Computed values

Formula; Case; Method; Remark; Activation energy from the adsorbed state [eV]; ETS relative to the separated reactants [eV]; Backward reaction barrier [eV]; Overall barrier (largest rise from any state to a later one) [eV]
amorphous SiO2 surface with an F coverage of 4.1 nm⁻²; etch step (*O)2SiF2 + Cl2(g) → (*O)SiClF2 + *OCl (Cl2 breaking the Si-O back bond), one Si at the site coordinated before the step to F at 1.56 and 1.58 Å and O at 1.60 and 1.61 Å, 1.45 nm² simulation cell; HSE06-D3(BJ)//r2SCAN+rVV10; "r2SCAN+rVV10 missed its lab check on barriers; a lower path may exist; one patch of a glass that a learned potential made; one site of one small amorphous model; the surface is metastable, as it has a lower form"; 3.17; 2.78; 1.45; 3.17